Calculated properties

rubidium aluminum oxide RbAlO2 in I-42d, #122, (110) face, 11.9-Å-thick slab by HSE06 → surface energy 1.17 J/m2